DFT results

Calculations on Y_Ca⁰ (next to 3 Ca, 12 Ni and 1 Y) in monoclinic Ca3 Ni8 Y1 (Cm) (36-atom cell, from the pure elements) with HSE (remark: doubtful: it includes the strain energy of another functional's geometry) yield an E_f of -0.82 eV.
Calculations on Brᵢ⁰ in orthorhombic Ac1 Br2 I1 (Cmcm) (24-atom cell, from the pure elements) with DFT-LDA (remark: doubtful: it includes the strain energy of another functional's geometry) yield an E_f of 0.72 eV.
Calculations on Oᵢ⁰ in rhombohedral Sb1 Te1 Y2 (R3̄m) (28-atom cell, from the pure elements) with GGA-PBEsol yield an E_f of -3.68 eV.
With HSE, we obtain for Al_S⁰ (site 3 of 3) in monoclinic aluminum sulfide (Al₂S₃) (C2/m) (60-atom cell, Al-rich) (remark: doubtful: it includes the strain energy of another functional's geometry) an E_f of 2.25 eV.
Calculations on Arᵢ⁰ in tetragonal Au1 In3 Mg12 (P4/mmm) (32-atom cell, from the pure elements) with GGA-PBEsol yield an E_f of 4.66 eV.
Calculations on V_Sr⁰ in tetragonal strontium copper oxychloride (Sr₂CuO₂Cl₂) (I4/mmm) (35-atom cell, from the pure elements) with GGA-PBEsol yield an E_f of 6.88 eV.
With r²SCAN+SOC, we obtain for V_Ga⁰ (12-fold site) in hexagonal Ga2 Ir1 (P6̄2m) (27-atom cell, Ga-rich) (remark: doubtful: it includes the strain energy of another functional's geometry) an E_f of 1.14 eV.
Calculations on V_N⁰ in monoclinic N1 Ni3 Pd1 (C2/m) (30-atom cell, from the pure elements) with HSE (remark: doubtful: it includes the strain energy of another functional's geometry) yield an E_f of 0.56 eV.